{"compound": "Ru(0001) (bare) versus SiOCH, represented by methylated amorphous SiO2 with 2.8 Si–CH3 and 1.4 OH per nm²", "system": "initial uptake of (ethylcyclopentadienyl)(pyrrolyl)ruthenium after the inhibitor (dimethylamino)trimethylsilane (100 Pa; a layer with a one-molecule gap in each cell wherever it stays, which leaves SiOCH with none), under 10 Pa of precursor", "method": "transition-state theory on r2SCAN+rVV10 (no better than guessing on published processes)", "remark": "this method missed its lab check on sticking probabilities; first steps on ideal surfaces, not a film's selectivity; one patch of a glass that a learned potential made; the slab may have a lower form; this approach missed its lab check on selectivity; uptake on Ru(0001) may be too high", "log10 of the uptake rate on Ru(0001) over that on SiOCH (150 °C)": 13.9, "log10 of the uptake rate on Ru(0001) over that on SiOCH (250 °C)": 11.4, "log10 of the uptake rate on Ru(0001) over that on SiOCH (350 °C)": 9.7}